Simulation summary

Task: estimate the r²SCAN+rVV10 result for FrBS2 [R-3c, rhombohedral].
Answer: 2p orbital population per B atom (occupied states) 2.3, 3p orbital population per S atom (occupied states) 4.6 and occupied S 3p band center relative to the valence band maximum -2.21 eV